First-principles data

Q: What does HSE06 give for Ni2Cu2Sn3 (Amm2)?
A: The density of states within about 0.2 eV of the Fermi energy is 0.368 states/eV per atom, the Hill-averaged shear modulus G_H is 39.06 GPa, the polycrystalline Young's modulus (Hill) is 102.7 GPa, the ν_H is 0.315, the longitudinal sound velocity v_l (polycrystalline) is 4.146 km s⁻¹ and the transverse elastic wave velocity in the polycrystal is 2.157 km s⁻¹.

Q: What does DSH give for MgCd3Zn2Se6 (P3m1)?
A: The calculated band gap is 2.26 eV.